Computed values

Within DFT-HSE06, NaPS (P21/m, No. 11) is found to have a calculated band gap of 1.06 eV.
B2Al4N5As (P3m1, No. 156) was studied in DFT-HSE06, where its calculated band gap equals 0.00 eV.
Zn7S6Te (Imm2, No. 44) was studied in DFT-HSE06, where its calculated band gap equals 1.95 eV.
Within SCAN, CaCu2As2 (P-3m1, No. 164) (in the CaMn2As2 lattice) is found to have a calculated band gap of 0.00 eV.
In2Al2P3As (R3m, No. 160) was studied in DFT-HSE06, where its calculated band gap equals 1.61 eV.
Sr2SbH (P4/nmm, No. 129) was studied in WC, where its calculated band gap equals 0.78 eV.
CdSb2 (P-3m1, No. 164) was studied in OFR2, where its calculated band gap equals 0.00 eV.
Ba2TlTaO6 (Fm-3m, No. 225) was studied in DFT (LDA), where its calculated band gap equals 2.54 eV.
Mn2FeAl3 (P4/mmm, No. 123) (+4.5% shear deformation between [001] and [110]) was studied in v2-sregTM, where its calculated band gap equals 0.00 eV.
Within DFT-HSE06, tetragonal BaTiO3 (P4mm) (-2.4% biaxial strain in the (110) plane) is found to have a calculated band gap of 3.26 eV. As measured, BaTiO3 (P4mm) has a band gap of 3.2 eV (undoped).
Within PBE0, In3GaAlAs5 (Cm, No. 8) (in the In3GaAlP5 lattice) is found to have a calculated band gap of 2.21 eV.
Within WC, MgNbCuNi (F-43m, No. 216) (in the MgNbIrNi lattice) is found to have a calculated band gap of 0.00 eV.
Within DFT-HSE06, MgPb3SnS5 (R3m, No. 160) (ε_[0001] = -1.2%, uniaxial) is found to have a calculated band gap of 0.61 eV.
Si4C3Ge (Pmm2) (at 12 GPa) was studied in DFT-HSE06, where its calculated band gap equals 0.00 eV.
CdLaLuSiO6 (R3) (on the lattice of MgLaLuSiO6) was studied in DD-r²SCANH, where its calculated band gap equals 7.25 eV.
SrIr3Ga2 (P6/mmm) was studied in DFT-HSE06, where its calculated band gap equals 0.00 eV.
Cs5K3S2Se2 (Cm, No. 8) (ε_[100] = -1.2%, uniaxial) was studied in DFT-PBEsol, where its calculated band gap equals 1.95 eV.
LuInSe2 (R3m) (-1% biaxial strain in the (0001) plane) was studied in DFT-HSE06, where its calculated band gap equals 0.98 eV.
Ru4Cu3NiP4 (P-43m) (on the lattice of Ru4NiPd3P4) was studied in DFT-HSE06, where its calculated band gap equals 0.00 eV.
Within DFT (LDA), zinc-blende BeSe (F-43m) is found to have a calculated band gap of 3.58 eV. Measurements on BeSe (F-43m) find a band gap of 4.2 eV.
Within rSCAN, In4NP2As (Pmm2, No. 25) is found to have a calculated band gap of 0.00 eV.
Within rSCAN, LiAlS2 (I-42d, No. 122) is found to have a calculated band gap of 4.00 eV.
Ca3ZnO4 (Cmmm, No. 65) was studied in WC, where its calculated band gap equals 2.95 eV.
Within DFT-PBEsol, La2PtAl3 (R-3m, No. 166) (external pressure of 0.5 GPa) is found to have a calculated band gap of 0.00 eV.